Simulation summary

When trigonal BaLuP₂O₈ in P3̄m1 is calculated with BEEF-vdW, the density of states within about 0.4 eV of the Fermi level is 0.818 states/eV per atom.
When trigonal TaNb₆WC₄ in P3m1 (+1% biaxial strain in the (0001) plane) is calculated with r2SCAN meta-GGA, the density of states within about 0.4 eV of the Fermi level is 0.390 states/eV per atom, the energy relative to the unstrained cell is 4.435 meV/atom and the mean in-plane stress, positive in tension is 5.014 GPa.
We ran GGA-PBEsol on tetragonal FeIr₂Zn in P4/mmm (+1% biaxial strain in the (001) plane) and found that its density of states within about 0.4 eV of the Fermi level is 0.904 states/eV per atom, its largest spin moment on one atom is 2.292 μB, its orbital moment of the most magnetic element is 0.087 μB, its energy relative to the unstrained cell is 1.908 meV/atom and its mean in-plane stress, positive in tension is 2.281 GPa.
We ran N12 on orthorhombic Sc₆Zn₅In in Cmmm (on the lattice of Sc6Zn5Al) and found that its density of states within about 0.4 eV of the Fermi level is 0.803 states/eV per atom.
When trigonal Ir₂CoPdSi₂ in P3m1 is calculated with r2SCAN meta-GGA, the density of states within about 0.4 eV of the Fermi level is 0.492 states/eV per atom, the spin polarisation near the Fermi level is -23.11 % and the largest spin moment on one atom is 1.637 μB.
We ran r2SCAN meta-GGA on orthorhombic IrCr₂PO₈ in Cmmm (remark: doubtful) and found that its density of states within about 0.4 eV of the Fermi level is 0.218 states/eV per atom, its spin polarisation near the Fermi level is 86.47 % and its largest spin moment on one atom is 2.604 μB.
We ran HSE06 hybrid DFT on BaGe6 in Cmcm and found that its density of states within about 0.4 eV of the Fermi level is 0.222 states/eV per atom.
When orthorhombic Ta₁₁Mo in Immm is calculated with r2SCAN meta-GGA, the density of states within about 0.4 eV of the Fermi level is 1.167 states/eV per atom.
We ran DFT-LDA on monoclinic Hf₃SnO₂ in C2/m and found that its density of states within about 0.4 eV of the Fermi level is 0.392 states/eV per atom.
We ran HSE06 hybrid DFT on monoclinic Al₅Ga₃N₆Sb₂ in Cm and found that its density of states within about 0.4 eV of the Fermi level is 0.117 states/eV per atom.
When tetragonal TiVNi₂Si₄ in I4/mmm is calculated with r2SCAN meta-GGA, the density of states within about 0.4 eV of the Fermi level is 0.565 states/eV per atom and the energy relative to the P4/mmm order with 33% unlike pairs is 20.38 meV/atom.
We ran GGA-PBEsol on monoclinic Zn₆STe₅ in C2/m and found that its density of states within about 0.4 eV of the Fermi level is 0.306 states/eV per atom.
When monoclinic ZrSn₃TeS₇ in Pm is calculated with MS-PBEl, the density of states within about 0.4 eV of the Fermi level is 0.112 states/eV per atom.
We ran WC on hexagonal CaLaPt₂Ni₆B₂ in P6/mmm (+1% biaxial strain in the (0001) plane) and found that its density of states within about 0.4 eV of the Fermi level is 0.475 states/eV per atom, its energy relative to the unstrained cell is 2.395 meV/atom and its mean in-plane stress, positive in tension is 3.038 GPa.
We ran GGA-PBEsol on CuRuSi2 in P4/mmm (on the lattice of CuRuAl2) and found that its density of states within about 0.4 eV of the Fermi level is 0.436 states/eV per atom.
When tetragonal Fe₂Rh₅Cu in I4/mmm is calculated with r2SCAN meta-GGA, the density of states within about 0.4 eV of the Fermi level is 1.041 states/eV per atom and the largest spin moment on one atom is 3.197 μB.